Computed values

| compound | space group | case | method | result |
|---|---|---|---|---|
| Zr2W3Hf3C4 | No. 156 | - | PBEsol | ΔH_f -0.27 eV per atom |
| WNbS4 | - | two-dimensional (2D) nanosheet | r2SCAN | work function φ 6.05 eV |
| AlRuBi2O6 | No. 123 | - | MACE-MPA-0 (machine-learned potential) | elastic tensor component C44 32.29 GPa; Hill-averaged Poisson ratio 0.375; polycrystalline longitudinal elastic wave velocity v_l 5.251 km s⁻¹; speed of sound (shear waves, polycrystal) 2.349 km s⁻¹; Debye temperature from elastic wave velocities 346.4 K |
| TaLuS2Se2 | - | two-dimensional (2D) nanosheet, +1% in-plane biaxial strain | WC | DOS within ~0.2 eV of E_F 0.121 states/eV per atom |